Calculated properties

| crystal | space group | theory | result |
|---|---|---|---|
| Y10Ge3Se7 | C2/m | r2SCAN | minimum Y–Ge interatomic distance 2.82 Å; minimum Y–Se interatomic distance 2.90 Å |
| Ca₃NiSi₂ | Pnma, No. 62 | r2SCAN | plasma frequency ω_p 2.56 eV; Fermi velocity v_F (rms) 2.96 ×10⁵ m/s; figure of merit ρ_0λ 27.1 ×10⁻¹⁶ Ω m²; minimum plasma energy ħω_p 0.90 eV; plasma frequency along the direction where it is highest 4.22 eV; resistivity × MFP along the best axis 11.3 ×10⁻¹⁶ Ω m² |
| cesium hexachloroosmate | I4/mmm, No. 139 | HSE06 | computed VBM–CBM gap 1.60 eV |
| orthorhombic strontium stannate | Pnma, No. 62 | r2SCAN | second-order elastic constant C11 269 GPa; second-order elastic constant C12 97.4 GPa; second-order elastic constant C13 109 GPa; second-order elastic constant C22 274 GPa; second-order elastic constant C23 117 GPa; second-order elastic constant C33 271 GPa |
| C₆H₄Cl₃CsN₂O₃ | P2₁/m, No. 11 | r2SCAN+rVV10 | average Bader charge of Cs 0.91 e; average Bader charge of C 0.67 e; average Bader charge of O -1.27 e; average Bader charge of N -1.29 e; average Bader charge of H 0.54 e; average Bader charge of Cl -0.22 e |
| Ba₆AsP₃ | R3, No. 146 | r2SCAN+rVV10 | conduction-band density-of-states effective mass 0.30 m0; N_c at 300 K 4.1e+18 cm^-3; energy distance from the lowest conduction band to the next 1.01 eV; effective hole mass 2.1 m0; m_h* (DOS) 6.8 m0; N_v at 300 K 4.5e+20 cm^-3 |
| Cs₃K₂AuAs₂ | R-3m, No. 166 | r2SCAN+rVV10 | minimum Au–As interatomic distance 2.51 Å; minimum K–As interatomic distance 3.38 Å; minimum Cs–Au interatomic distance 3.55 Å; minimum Cs–K interatomic distance 3.69 Å |
| Ba₂Ag₃Ga₅ | P-4m2, No. 115 | r2SCAN | reflectivity (450 nm) 57 %; reflectivity (550 nm) 59 %; reflectivity (633 nm) 61 %; reflectivity (650 nm) 61 % |
| Fr₂MoF₆ | I4/mmm, No. 139 | HSE06 | largest sphere-integrated Mo moment magnitude 1.09 μB |
| CaPa₂Se₆ | C2/m, No. 12 | r2SCAN+rVV10 | m_h* at 11° from [101] 0.87 m0; m*_h,b 1.2 m0; m_h* at 10° from [10−1] 4.0 m0 |
| Mg3Ni3MnO8 | R-3m | r2SCAN+U | bulk elastic modulus 167 GPa |
| Hf₅Ru₆Zn | Immm, No. 71 | r2SCAN | E_f -0.73 eV/atom |